First-principles data

Q: What does transition-state theory on optB88-vdW//r²SCAN+rVV10 give for MoOCl4 adsorbed on a full inhibitor layer of butanethiol (bound by BuSH → C4H9S* + ½ H2; 6.1 per nm²), less one molecule per cell, on clean tungsten (110) surface (1.48 nm² cell, gas at 10 Pa) (remark: not checked against measurements; the reference layer relaxed to a lower form; with estimated vibrations)?
A: The common logarithm of the fraction of sites occupied by the intact molecule at equilibrium at 400 °C, disregarding reactions is 0.0.

Q: What does transition-state theory on r²SCAN+rVV10 give for H2 adsorbed on TiN(111), with a full layer of O in the places of the next N, and H on one O in three, carrying the product of O-H* + Ru(tmm)(CO)3 → O-Ru(CO)3(tmm·H)* (0.93 nm² cell, gas at 10 Pa) (remark: not checked against measurements; the precursor's own reaction is doubtful; the reference surface relaxed to a lower form)?
A: The common logarithm of the fraction of sites occupied by the intact molecule at equilibrium at 250 °C, disregarding reactions is -8.0.

Task: estimate the transition-state theory on rev-vdW-DF2//r²SCAN+rVV10 result for triisobutylaluminium adsorbed on a full inhibitor layer of (dimethylamino)trimethylsilane (bound by SiMe3(NMe2) + H* → SiC3H9* + C2H7N; 0.7 per nm²) on methylated amorphous SiO$_{2}$ as a model for SiOCH, with 2.8 Si–CH$_{3}$ nm⁻² and 1.4 OH nm⁻² (1.45 nm² cell, gas at 10 Pa) (remark: not checked against measurements; one patch of a glass that a learned potential made; the slab may have a lower form; with estimated vibrations).
Answer: common logarithm of the fraction of sites occupied by the intact molecule at equilibrium at 250 °C, disregarding reactions -8.6

Task: estimate the transition-state theory on optB88-vdW//r²SCAN+rVV10 result for Mo(CO)6 adsorbed on a full inhibitor layer of benzenethiol (bound by PhSH → C6H5S* + ½ H2; 2.0 per nm²), less one molecule per cell, on clean molybdenum (110) surface (1.54 nm² cell, gas at 10 Pa) (remark: not checked against measurements; the adsorbed molecule has taken so much charge that it has all but reacted; with estimated vibrations).
Answer: common logarithm of the fraction of sites occupied by the intact molecule at equilibrium at 250 °C, disregarding reactions 0.0

Task: estimate the transition-state theory on HSE06-D3(BJ)//r²SCAN+rVV10 result for Mo(CO)6 adsorbed on a full inhibitor layer of octylphosphonic acid (bound by OctPO3H2 → OctPO3H2*; 4.5 per nm²), less one molecule per cell, on non-crystalline Al$_{2}$O$_{3}$ with 7.2 surface OH groups per square nanometer (1.11 nm² cell, gas at 10 Pa) (remark: not checked against measurements; one patch of a glass that a learned potential made; the reference layer relaxed to a lower form; the slab has a lower form; with estimated vibrations).
Answer: common logarithm of the fraction of sites occupied by the intact molecule at equilibrium at 250 °C, disregarding reactions -7.4

Task: estimate the transition-state theory on optB88-vdW//r²SCAN+rVV10 result for trimethylgallium adsorbed on a full inhibitor layer of butanethiol (bound by BuSH + OH* → C4H9S* + H2O; 3.3 per nm²), less one molecule per cell, on non-crystalline HfO$_{2}$ with 6.7 surface OH groups per square nanometer (1.19 nm² cell, gas at 10 Pa) (remark: not checked against measurements; one patch of a glass that a learned potential made; with estimated vibrations).
Answer: common logarithm of the fraction of sites occupied by the intact molecule at equilibrium at 250 °C, disregarding reactions -5.2

Task: estimate the transition-state theory on optB88-vdW//r²SCAN+rVV10 result for bis(ethylcyclopentadienyl)ruthenium adsorbed on a full inhibitor layer of acetic acid (bound by AcOH + OH* → C2H3O2* + H2O; 4.1 per nm²) on amorphous MoO$_{3}$ surface bearing 4.1 OH groups per square nanometer, a model of the native oxide on Mo metal (1.46 nm² cell, gas at 10 Pa) (remark: not checked against measurements; a structure isn't fully relaxed; its electronic state is in doubt; one patch of a glass that a learned potential made; the reference layer relaxed to a lower form; with estimated vibrations).
Answer: common logarithm of the fraction of sites occupied by the intact molecule at equilibrium at 250 °C, disregarding reactions -6.0

Q: What does transition-state theory on r²SCAN+rVV10 give for bis(ethylcyclopentadienyl)ruthenium adsorbed on a full inhibitor layer of benzenethiol (bound by PhSH → C6H5S* + ½ H2; 1.9 per nm²), less one molecule per cell, on clean ruthenium (0001) surface (1.57 nm² cell, gas at 10 Pa) (remark: not checked against measurements; the inhibitors move aside, over an unknown barrier; with estimated vibrations)?
A: The common logarithm of the fraction of sites occupied by the intact molecule at equilibrium at 250 °C, disregarding reactions is 0.0.